DFT results

gaseous MoF5(NiPr2)⁺, doublet, cation of: (diisopropylamido)pentafluoromolybdenum; ωB97X-D3(BJ) (remark: the ion is at best metastable); zero-point energy correction: 5.699 eV
cubic IrAl (Pm-3m), Mg randomly substituted for Al, Al-site fraction 12%, overall site fraction 6.1/100; PBEsol; ρ_calc: 13.5 g/cm3; volume change relative to the perfect crystal with the same number of lattice sites (uncertainty at least 0.5 percentage points): 0.6 %
wurtzite GaN, F–Mn complex (F_{i}–Mn_{Ga}), charge +2, spin 1/2, about Cs symmetry, nucleus: Ga with 4 N at 1.92 to 2.01 Å, 3.04 Å from the atom with the most spin, mean of 2 alike; HSE06 (remark: may be spin-contaminated; the isotropic part lacks core polarization); Fermi contact term for ⁶⁹Ga: 33.2 MHz; ⁶⁹Ga anisotropic hyperfine parameter b (A∥ = a + 2b): 2.71 MHz
HfO2 (amorphous, 6.7 surface OH per nm²), surface Hf atom (bonded to 6 O, and to N of the adsorbate; 3.1 Å below the adsorbate-free surface's top heavy atom) beside the adsorbed product of the step O-H* + O-Hf(NMe2)3* → (O)2Hf(NMe2)2* + HNMe2 (earlier: Hf(NMe2)4 binds at O-H and loses NMe2 as HNMe2), surface coverage 0.84 nm⁻²; PBEsol ΔSCF on r2SCAN+rVV10 geometries (remark: its lab check passed, but had no case like this; one small patch, and a learned potential made the glass; its calibration, in a metal, may not carry over; the product may have lower forms; less sure for a transition metal in a compound); BE(Hf 4f7/2) relative to E_vac of the surface prior to adsorption (single-line experimental calibration): 20.30 eV